First-principles data

Within r2SCAN+rVV10, stibnite (antimony trisulfide) is found to have an elastic constant C11 of 33.2 GPa, an elastic constant C12 of 16.7 GPa, an elastic constant C13 of 12.9 GPa, an elastic constant C22 of 98.4 GPa, an elastic constant C23 of 26.3 GPa and an elastic constant C33 of 45.6 GPa.
Within r2SCAN, Sc₅PtIn₄ (No. 123) is found to have an elastic constant C11 of 108 GPa, an elastic constant C12 of 62.6 GPa, an elastic constant C13 of 66.7 GPa, an elastic constant C33 of 99.8 GPa, an elastic constant C44 of 58.2 GPa and an elastic constant C66 of 50.1 GPa.
Within r2SCAN+U, BiNi₂BP₂O₁₀ (No. 11) is found to have an elastic constant C44 of 62.2 GPa, an elastic constant C55 of 69.8 GPa, an elastic constant C66 of 64.1 GPa, an elastic constant C15 of -7.6 GPa, an elastic constant C25 of 20.5 GPa and an elastic constant C35 of 11.1 GPa.
sodium iodide (No. 225) was studied in r2SCAN+rVV10, where its elastic constant C11 equals 41.0 GPa, its elastic constant C12 equals 7.9 GPa and its elastic constant C44 equals 8.3 GPa. Experiment gives NaI (Fm-3m) a C11 of 29.31 GPa (single crystal, 293 K, ultrasonic), a C12 of 9.12 GPa (single crystal, 300 K) and a C44 of 7.37 GPa (single crystal, 293 K, ultrasonic).
Zr₃S (No. 82) was studied in r2SCAN, where its elastic constant C16 equals 1.9 GPa.
Within r2SCAN, Cu2AuGa (Pmmn) is found to have an elastic constant C11 of 219 GPa, an elastic constant C12 of 118 GPa, an elastic constant C13 of 122 GPa, an elastic constant C22 of 185 GPa, an elastic constant C23 of 118 GPa and an elastic constant C33 of 190 GPa.
Within r2SCAN+rVV10, Ba₃Pt₂ (No. 166) is found to have an elastic constant C11 of 39.4 GPa, an elastic constant C12 of 14.1 GPa, an elastic constant C13 of 12.0 GPa, an elastic constant C33 of 26.7 GPa, an elastic constant C44 of 2.4 GPa and an elastic constant C14 of -2.2 GPa.
Within r2SCAN+rVV10, defect chalcopyrite magnesium gallium selenide is found to have an elastic constant C16 of 1.7 GPa.
Nb₁₀C₇ (No. 12) was studied in r2SCAN, where its elastic constant C44 equals 141 GPa, its elastic constant C55 equals 150 GPa, its elastic constant C66 equals 146 GPa, its elastic constant C15 equals -10.1 GPa, its elastic constant C25 equals 36.3 GPa and its elastic constant C35 equals 16.4 GPa.
Within r2SCAN+U, Na₂V(SO₄)F₃ (No. 2) is found to have an elastic constant C11 of 94.8 GPa, an elastic constant C12 of 34.4 GPa, an elastic constant C13 of 33.8 GPa, an elastic constant C22 of 92.2 GPa, an elastic constant C23 of 37.8 GPa and an elastic constant C33 of 80.5 GPa.
Within r2SCAN+rVV10, C₉H₁₄N₃O₁₀S₃Sm (No. 2) is found to have an elastic constant C24 of 7.9 GPa, an elastic constant C25 of 2.8 GPa, an elastic constant C26 of 9.4 GPa, an elastic constant C34 of -4.1 GPa, an elastic constant C35 of -3.9 GPa and an elastic constant C36 of 5.0 GPa.
lead cyanamide (No. 62) was studied in r2SCAN+rVV10, where its elastic constant C44 equals 11.0 GPa, its elastic constant C55 equals 12.9 GPa and its elastic constant C66 equals 13.6 GPa.
Cr₂IrN (No. 160) was studied in r2SCAN, where its elastic constant C11 equals 434 GPa, its elastic constant C12 equals 97.0 GPa, its elastic constant C13 equals 127 GPa, its elastic constant C33 equals 510 GPa, its elastic constant C44 equals 135 GPa and its elastic constant C14 equals -10.8 GPa.
CaRhZn2Ga (Imm2) was studied in r2SCAN, where its elastic constant C44 equals 37.8 GPa, its elastic constant C55 equals 38.2 GPa and its elastic constant C66 equals 37.2 GPa.
CaScSi₃O₈(OH) (No. 2) was studied in r2SCAN, where its elastic constant C45 equals -0.5 GPa, its elastic constant C46 equals -6.6 GPa and its elastic constant C56 equals 3.1 GPa.
La2NiGaO6 (C2/m) was studied in r2SCAN+U, where its elastic constant C46 equals -19.5 GPa.